First-principles data

According to GGA-PBE, a (001) surface slab of ZrSiO₄ (t ≈ 8 Å, outermost O atoms replaced with S) has an ionization energy of 6.0 eV.
At the HSE level, the (112̄0) Sn₂GeSTe₂ surface (P3m1, no. 156) (d_slab = 6.3 Å) shows an ionization energy of 4.7 eV.
According to HSE06@PBE, the (11-20) surface of AlGaN2 (P3m1) (4.8 Å film) has an ionization energy of 6.3 eV.
According to GGA-PBE, a (1 1 0)-oriented surface of silver indium telluride AgInTe₂ (I4̄2d, no. 122) (d_slab = 4.5 Å) has an ionization energy of 5.4 eV.
At the HSE06@PBE level, a S-for-Se substitution (S(Se)) in a sheet of GeSe (substitution level 1/18) shows an ionization energy of 4.8 eV.
At the GGA-PBEsol level, the (112̄0) In₂NP surface (P3m1, no. 156) (d_slab = 5.7 Å) shows an ionization energy of 5.2 eV.
According to HSE06@PBE, the (1 0 0) α-RbC₂N₃ surface (d_slab = 8.6 Å) has an ionization energy of 7.0 eV.
According to r²SCAN, a (0 0 1)-oriented surface of tin fluoride SnF₂ (P4₁2₁2, no. 92) (d_slab = 10.6 Å) has an ionization energy of 5.8 eV.
At the RPBE level, a (1 0 0)-oriented surface of gallium aluminum arsenide GaAl₄As₅ (Imm2, no. 44) (d_slab = 6.1 Å) shows an ionization energy of 5.1 eV.
According to r²SCAN+rVV10, the (100) surface of CrTaO4 (Pmn21) (9.1 Å film) has an ionization energy of 5.5 eV.
According to GGA-PBE, the (100) surface of Pb5Se4Te (C2/m) (18.9 Å film) has an ionization energy of 4.4 eV.
According to GGA-PBE, the (112̄0) rhombohedral CsGeCl₃ surface (R3m, no. 160) (d_slab = 3.9 Å) has an ionization energy of 5.9 eV.
At the TPSS level, a 2D sheet of Si₃H (F-terminated in place of the outermost H) shows an ionization energy of 6.4 eV.
At the HSE06@PBE level, the (0 0 1) orthorhombic SrH₂ surface (d_slab = 10.8 Å) shows an ionization energy of 5.1 eV.
At the GGA-PBEsol level, a (112̄0)-oriented surface of lithium tantalum niobium oxide Li₂TaNbO₆ (R3̄, no. 148) (d_slab = 7.8 Å) shows an ionization energy of 6.8 eV.
At the GGA-PBEsol level, the (110) surface of diamond cubic Si (Fd-3m) (5.8 Å film, hydrogen-capped) shows an ionization energy of 4.8 eV.